Calculated properties

Task: estimate the CCSD(T)//ωB97X-D3(BJ) result for the gas-phase ion-pair formation e⁻ + tBuCOOH → tBu⁺ + HOCO⁻ + e⁻ (parent molecule: pivalic acid) (remark: not checked against measurements).
Answer: thermochemical threshold E_th(0 K) 9.20 eV

Task: estimate the r2SCAN-D4//ωB97X-D3(BJ) result for the gas-phase dissociative electron attachment e⁻ + Rh(C5Me5)(CO)2 → Rh(CO)2⁻ + C5Me5 (remark: not checked against measurements).
Answer: thermochemical threshold E_th(0 K) 1.40 eV

Q: What does B2GP-PLYP-D3(BJ)//ωB97X-D3(BJ) give for dissociative electron attachment to gas-phase SiH2ClI yielding SiH2I⁻ + Cl (remark: not checked against measurements)?
A: The thermochemical threshold E_th(0 K) is 2.45 eV.

Q: What does ωB97M-V//ωB97X-D3(BJ) give for the gas-phase dissociative ionization e⁻ + AlMe2(vinyl) → AlMe(vinyl)⁺ + CH3 + 2 e⁻ (remark: not checked against measurements)?
A: The thermochemical threshold E_th(0 K) is 9.72 eV.

Task: estimate the B2GP-PLYP-D3(BJ)//ωB97X-D3(BJ) result for the gas-phase dissociative electron attachment e⁻ + MoO2(NMe2)2 → MoO(NMe2)2 + O⁻ (remark: not checked against measurements).
Answer: thermochemical threshold E_th(0 K) 5.55 eV

Task: estimate the CCSD(T)//ωB97X-D3(BJ) result for the gas-phase dissociative electron attachment e⁻ + SnCl(NMe2) → SnCl⁻ + NMe2 (remark: not checked against measurements).
Answer: thermochemical threshold E_th(0 K) 1.51 eV

Task: estimate the PBE0-D3(BJ)//ωB97X-D3(BJ) result for dissociative electron attachment to gas-phase PbCl3 yielding PbCl2⁻ + Cl (remark: not checked against measurements).
Answer: thermochemical threshold E_th(0 K) -0.58 eV

Task: estimate the PBE0-D3(BJ)//ωB97X-D3(BJ) result for the CF3⁻ + MoF5 fragmentation channel in DEA to gaseous Mo(CF3)F5 (remark: not checked against measurements).
Answer: thermochemical threshold E_th(0 K) -0.70 eV

Task: estimate the PBE0-D3(BJ)//ωB97X-D3(BJ) result for the gas-phase ion-pair formation e⁻ + Hf(NMe2)(OEt) → Hf(NMe2)⁺ + OEt⁻ + e⁻ (remark: not checked against measurements).
Answer: thermochemical threshold E_th(0 K) 9.39 eV

Q: What does r2SCAN-D4//ωB97X-D3(BJ) give for the gas-phase dissociative ionization e⁻ + ZnH(vinyl) → ZnH + C2H3⁺ + 2 e⁻ (remark: not checked against measurements)?
A: The thermochemical threshold E_th(0 K) is 11.96 eV.

Task: estimate the PBE0-D3(BJ)//ωB97X-D3(BJ) result for the gas-phase dissociative electron attachment e⁻ + TiEtCl → TiEt + Cl⁻ (remark: not checked against measurements).
Answer: thermochemical threshold E_th(0 K) 1.44 eV

Task: estimate the r2SCAN-D4//ωB97X-D3(BJ) result for the gas-phase dissociative ionization e⁻ + SiCpF → SiF + Cp⁺ + 2 e⁻ (remark: not checked against measurements).
Answer: thermochemical threshold E_th(0 K) 11.40 eV

Task: estimate the CCSD(T)//ωB97X-D3(BJ) result for dissociative ionization of gas-phase ReF6 by electron impact to give ReF5⁺ + F + 2e⁻ (remark: not checked against measurements; some of this molecule's thresholds have a large triples correction).
Answer: thermochemical threshold E_th(0 K) 14.27 eV

Task: estimate the PBE0-D3(BJ)//ωB97X-D3(BJ) result for the gas-phase dissociative electron attachment e⁻ + GeCl(NMe2)2 → GeCl(NMe2)⁻ + NMe2 (remark: not checked against measurements).
Answer: thermochemical threshold E_th(0 K) 0.34 eV

Task: estimate the PBE0-D3(BJ)//ωB97X-D3(BJ) result for the gas-phase ion-pair dissociation e⁻ + MoH2F4 → MoHF4⁺ (rearranged) + H⁻ + e⁻ (remark: not checked against measurements; lacks the spin-orbit correction).
Answer: thermochemical threshold E_th(0 K) 10.21 eV

Task: estimate the r2SCAN-D4//ωB97X-D3(BJ) result for the gas-phase dissociative electron attachment e⁻ + MoOCl(NEt2) → MoOCl⁻ + NEt2 (remark: not checked against measurements; a ground state's spin is unsure).
Answer: thermochemical threshold E_th(0 K) 2.00 eV